Y2NiSiO6 (space group P21/c, no. 14) was studied in HSE06 (remark: the magnetic order is undecided), where its maximum atomic magnetic moment μ_max equals 1.71 μB, its saturation magnetisation μ_0M_s equals 0.00 T and its energy of the lowest non-ferromagnetic order relative to the ferromagnetic state equals 0.0 meV per magnetic atom.
Mn(N2H4)(SO4) (space group Pccn) was studied in r2SCAN, where its maximum atomic magnetic moment μ_max equals 4.24 μB, its saturation magnetisation μ_0M_s equals 0.00 T and its energy of the lowest non-ferromagnetic order relative to the ferromagnetic state equals -6 meV per magnetic atom.
Within r2SCAN+U, Cs2AgCu2BeF10 (space group Cm, no. 8) (remark: the magnetic order is undecided) is found to have a maximum atomic magnetic moment μ_max of 0.79 μB, a saturation magnetisation μ_0M_s of 0.05 T and an energy of the lowest non-ferromagnetic order relative to the ferromagnetic state of -18 meV per magnetic atom.
Within r2SCAN, HfMo2Mn (space group P4mm) is found to have a maximum atomic magnetic moment μ_max of 3.41 μB, a saturation magnetisation μ_0M_s of 0.00 T, an absolute DOS spin polarization at EF of 0.00 % and an energy of the lowest non-ferromagnetic order relative to the ferromagnetic state of -8 meV per magnetic atom.
Within r2SCAN+rVV10, BaWC2 (space group P1, no. 1) (remark: the magnetic order is undecided) is found to have a maximum atomic magnetic moment μ_max of 0.12 μB, a saturation magnetisation μ_0M_s of 0.01 T and an absolute DOS spin polarization at EF of 1 %.
ZrTi3Mn4Fe4 (space group P-4m2, no. 115) was studied in r2SCAN, where its maximum atomic magnetic moment μ_max equals 2.39 μB, its saturation magnetisation μ_0M_s equals 0.88 T and its absolute DOS spin polarization at EF equals 57 %.
SrCrN2 (space group I-42d, no. 122) was studied in r2SCAN, where its maximum atomic magnetic moment μ_max equals 1.66 μB, its saturation magnetisation μ_0M_s equals 0.41 T and its energy of the lowest non-ferromagnetic order relative to the ferromagnetic state equals 51 meV per magnetic atom.
Fe7RuO12 (space group R3, no. 146) was studied in r2SCAN+U (remark: the magnetic order is undecided), where its maximum atomic magnetic moment μ_max equals 3.89 μB, its saturation magnetisation μ_0M_s equals 0.23 T, its absolute DOS spin polarization at EF equals 100 % and its energy of the lowest non-ferromagnetic order relative to the ferromagnetic state equals -176 meV per magnetic atom.